Compound & Method & Remark & Result \\
\hline
AlHCp adsorbed on Al/Rh-terminated RhAl(110) & rev-vdW-DF2 & some starts fell apart, so it may be short-lived & shortest adsorbate-to-substrate Al–Rh bond distance 2.51 Å; d_min(Al_ads-Al_surf) 2.59 Å; shortest adsorbate-to-substrate C–Al bond distance 2.26 Å; shortest adsorbate-to-substrate C–Rh bond distance 2.27 Å; d(Al–C) in the adsorbate 2.28 Å; maximum C–C bond distance in the adsorbate 1.51 Å \\
Al(CH3)F adsorbed on the Rh(211) surface & rev-vdW-DF2 & some starts fell apart, so it may be short-lived & shortest adsorbate-to-substrate Al–Rh bond distance 2.40 Å; shortest adsorbate-to-substrate C–Rh bond distance 2.15 Å; d(Al–C) in the adsorbate 2.38 Å; maximum C-H bond length within the adsorbate 1.11 Å; d(Al–F) in the adsorbate 1.67 Å \\